Calculated properties

## hydroxylated monoclinic ZrO2(-111), with 4.5 bridging OH per nm², surface Zr atom (bonded to 7 O, and to F of the adsorbate; 1.2 Å below the adsorbate-free surface's top heavy atom) beside intact adsorbed hexafluorobutadiene, coverage 0.75 per nm²
PBEsol ΔSCF on r2SCAN+rVV10 geometries results
remark: its lab check passed, but had no case like this; its calibration, in a metal, may not carry over; less sure for a transition metal in a compound
Zr 3d5/2 binding energy (referenced to the vacuum level of the adsorbate-free surface, calibrated to one measured line): 186.33 eV